Computed values

1. BaSnO3 (P63/mmc, No. 194): r²SCAN density 6.88 g/cm³, energy above competing phases 30 meV/atom, cohesive energy 5.20 eV/atom; vs expt.: BaSnO3 (Pm-3m): density = 7.238 g/cm³
2. Ta4SbSe (Pmma, No. 51): r²SCAN density 12.31 g/cm³, energy above competing phases 31 meV/atom, cohesive energy 6.48 eV/atom, states at Fermi level 0.33 per eV per atom
3. BaPoO3 (Pnma, No. 62): r²SCAN density 7.72 g/cm³, energy above competing phases -31 meV/atom, cohesive energy 4.50 eV/atom
4. AgCdVO4 (Pnma): r²SCAN density 5.94 g/cm³, energy above competing phases -22 meV/atom, cohesive energy 4.61 eV/atom
5. NdMgSi2 (I41/amd, No. 141): r²SCAN density 4.48 g/cm³, energy above competing phases -23 meV/atom, states at Fermi level 0.24 per eV per atom
6. MoSn15Ge16Si31N (P1, No. 1): r²SCAN density 4.32 g/cm³, energy above competing phases 207 meV/atom, cohesive energy 4.01 eV/atom
7. Sc2SeS (R-3m, No. 166): r²SCAN density 4.39 g/cm³, energy above competing phases 41 meV/atom, cohesive energy 5.36 eV/atom, states at Fermi level 0.48 per eV per atom
8. Sr4NiGe3Te4O24 (P312, No. 149): r²SCAN density 5.23 g/cm³, energy above competing phases 0 meV/atom, cohesive energy 4.69 eV/atom
9. Nb5GaGe3 (P63/mcm, No. 193): r²SCAN density 8.45 g/cm³, energy above competing phases 32 meV/atom, cohesive energy 5.66 eV/atom, states at Fermi level 0.33 per eV per atom
10. Ga2Al4CrV4SiO24 (P1, No. 1): r²SCAN density 3.60 g/cm³, energy above competing phases 30 meV/atom, cohesive energy 5.81 eV/atom
11. RaCuO2 (P42/mmc, No. 131): r2SCAN+U density 8.34 g/cm³, energy above competing phases 49 meV/atom
12. Mg21O20 (Pmmm): r²SCAN density 3.04 g/cm³, cohesive energy 5.04 eV/atom, states at Fermi level 0.052 per eV per atom